Calculated properties

RuMoN2 in P3m1 / PET-OMAD-S (machine-learned potential) / volume 10 Å³ per atom
Cd2Co12Si7 in P-6 / PBE / net moment 0.2 μB per atom
perovskite MgNaF3 in Pnma, +1.5% isotropic strain within the (001) plane / r2SCAN / longest distance from Mg to its first shell of neighbours 2.002 Å
TiMgO3 in C2/m, +1% isotropic strain within the (001) plane / rSCAN / mean electron mass 5.18 electron masses